DFT results

We ran LAK on r²SCAN geometries on a Zn atom (neighbours O at 1.86, 1.88 and 1.94 Å; nearest metal In at 2.97 Å; 4.1 Å from the defect) at an O vacancy holding one H (charge 0; as H on metal; the missing O was bonded to 1 In, 1 Ga and 1 Zn; nearest metals Ga at 2.0 Å, In at 2.1 Å, Zn at 2.5 Å, Zn at 3.3 Å and Zn at 3.7 Å) in a-In–Ga–Zn–O with cation ratio In:Ga:Zn = 5:1:6 (remark: not checked against measurements; a learned potential made the glass; it may ionize in a larger cell; the isotropic part lacks core polarization; this form is never the stable one in HSE06) and found that its isotropic value of the ⁶⁷Zn hyperfine A tensor is 5.8 MHz, its principal value of A(⁶⁷Zn) with the smallest magnitude is -0.7 MHz, its intermediate-magnitude ⁶⁷Zn A-tensor principal component is 1.3 MHz and its largest-magnitude principal value of the ⁶⁷Zn hyperfine tensor is 16.8 MHz.
We ran LAK on r²SCAN geometries on a Zn atom (neighbours O at 1.91, 2.01 and 2.06 Å; H at 1.63 Å; nearest metal Zn at 2.78 Å; 1.63 Å from the defect) at an O vacancy holding one H (charge 0; as H on metal; the missing O was bonded to 1 In and 2 Zn; nearest metals Zn at 1.7 Å, Zn at 2.0 Å, In at 2.3 Å, Zn at 3.0 Å and Zn at 3.1 Å) in a-In–Ga–Zn–O with cation ratio In:Ga:Zn = 1:1:2 (remark: not checked against measurements; a learned potential made the glass; the isotropic part lacks core polarization; this form is never the stable one in HSE06) and found that its isotropic value of the ⁶⁷Zn hyperfine A tensor is 15.6 MHz, its principal value of A(⁶⁷Zn) with the smallest magnitude is 14.5 MHz, its intermediate-magnitude ⁶⁷Zn A-tensor principal component is 14.6 MHz and its largest-magnitude principal value of the ⁶⁷Zn hyperfine tensor is 17.6 MHz.
We ran r2SCAN meta-GGA on a Zn atom (neighbours O at 1.92, 1.98, 2.02 and 2.06 Å; nearest metal Zn at 2.70 Å; 7.05 Å from the defect) at an O vacancy holding one H (charge 0; as H on metal; the missing O was bonded to 2 Ga and 1 Zn; nearest metals Ga at 1.9 Å, Ga at 2.1 Å, Zn at 2.5 Å, Zn at 2.8 Å and Zn at 2.8 Å) in amorphous Ga-Zn mixed oxide with a molar Ga-to-Zn ratio of 1:5 (remark: not checked against measurements; a learned potential made the glass; it may ionize in a larger cell; the isotropic part lacks core polarization; this form is never the stable one in HSE06) and found that its isotropic value of the ⁶⁷Zn hyperfine A tensor is 11.2 MHz, its principal value of A(⁶⁷Zn) with the smallest magnitude is 11.0 MHz, its intermediate-magnitude ⁶⁷Zn A-tensor principal component is 11.1 MHz and its largest-magnitude principal value of the ⁶⁷Zn hyperfine tensor is 11.5 MHz.